| formula | symmetry | method | DOS at the Fermi level [per eV per atom] |
|---|---|---|---|
| Ba₂RhPt | Amm2 | r²SCAN | 0.50 |
| SrPdAl4 | Cmcm | r²SCAN | 0.30 |
| Sc2Ta4Al3C3 | C2/c | r²SCAN | 0.56 |
| Ca3PtAl3Sn2 | P-62m | r²SCAN | 0.30 |
| Zr2Ir2Ge | C2/c | r²SCAN | 0.44 |
| CoRhGaAl | F4̄3m | r²SCAN | 0.24 |
| Sr₂MgPt₃Ge₄ | P4̄m2 | r²SCAN | 0.44 |
| Ca₅Zn₂Sn₅ | Immm | r²SCAN | 0.25 |